{"compound": "low-density amorphous structure of InGaZnO4 at 5.24 grams per cubic centimetre", "system": "O atom (of a hydroxyl; neighbours Zn at 1.95 Å (which has 4 O), In at 2.19 Å (6 O); H at 0.963 Å; 0.96 Å from the defect) at interstitial H (charge -1; as a hydroxyl; nearest metals Zn at 2.5 Å, Ga at 2.7 Å, In at 2.9 Å, Ga at 3.3 Å and Ga at 3.6 Å)", "method": "r²SCAN", "remark": "such values missed their lab check; a learned potential made the glass; metals trap two of the electrons, and in HSE06 such forms are almost never as stable as charge +1; includes a lasting rearrangement of the glass", "¹⁷O quadrupolar coupling constant C_Q [MHz]": -7.43, "EFG asymmetry parameter η": 0.85}